According to rev-vdW-DF2, trigonal PtSe₆TiV (space group P3m1) has an E_f of -0.71 eV atom⁻¹. At the TPSS level, columbite-type tin dioxide (remark: doubtful: it includes the strain energy of another functional's geometry) shows an E_f of -1.70 eV atom⁻¹. In experiments on SnO2 (P42/mnm), the formation enthalpy is -137.8 kcal/mol (crystalline oxide). At the r²SCAN level, Ge3SnS3Te (space group Amm2) shows an E_f of -0.14 eV atom⁻¹. According to r²SCAN, tetragonal Ba₂O₅Y₂ (space group P4/mmm) has an E_f of -3.36 eV atom⁻¹. According to LAK, rhombohedral BaBrCaP (space group R-3m) has an E_f of -1.80 eV atom⁻¹. According to r²SCAN, hexagonal MoReSe₄ (space group P-6m2) (remark: doubtful: it includes the strain energy of another functional's geometry) has an E_f of -0.43 eV atom⁻¹. At the HSE level, tetragonal LaN₄Ni₂ (space group I4₁/a) shows an E_f of 0.57 eV atom⁻¹. At the SCAN level, hexagonal Fe₃InSn₂ (space group P6/mmm) (remark: not the ground state) shows an E_f of -0.01 eV atom⁻¹.